Computed values

## LaSiZn (space group I4₁md), neutral vacancy on the Si sublattice (V_Si), 30-atom cell
DFT-HSE06 results
density of states within about 0.4 eV of the Fermi level: 0.498 states/eV per atom

## HfNiAuAl (space group P-3m1), (10-10) surface, 3.7 Å film
WC results
density of states within about 0.2 eV of the Fermi level: 0.805 states/eV per atom

## MoN₂Zr (space group Pnma)
DFT-HSE06 results
theoretical band gap: 0.00 eV

## MnS₄Yb₂ (space group Fd-3m), neutral vacancy on the Yb sublattice (V_Yb), 28-atom cell
mTASK results
remark: 4f moments left out
density of states within about 0.4 eV of the Fermi level: 0.241 states/eV per atom
spin polarisation near the Fermi level: 99.82 %
net spin moment of the cell: 17 μB
largest spin moment on one atom: 4.446 μB

## BaF₂Sr(11-20) (space group R-3m), 6.6 Å film
DFT-HSE06 results
density of states within about 0.2 eV of the Fermi level: 0.254 states/eV per atom

## Ba₂O₆SnTi (space group Fm-3m), N-for-O substitution (N_O), 1 in 24
RS-DDH results
remark: doubtful: the run may have ended in a false, metastable or unconverged electronic or spin state
theoretical widest gap near the Fermi level: 2.636 eV
theoretical gap between filled and empty levels: 0.000 eV

## Cr₃V₂W(100) (space group Cmmm), 4.1 Å film
HSEsol results
density of states within about 0.2 eV of the Fermi level: 0.840 states/eV per atom

## AsHf₂Mg₂Sb (space group Cmcm)
DFT-PBEsol results
density of states within about 0.4 eV of the Fermi level: 0.419 states/eV per atom
shear modulus (Hill average): 40.89 GPa
Young's modulus (Hill average): 104.8 GPa
highest zone-centre vibration of the computed cell: 281.2 cm⁻¹
energy of mixing from MgHfSb and MgHfAs in the I4/mmm structure: 18.63 meV/atom
Poisson's ratio (Hill average): 0.282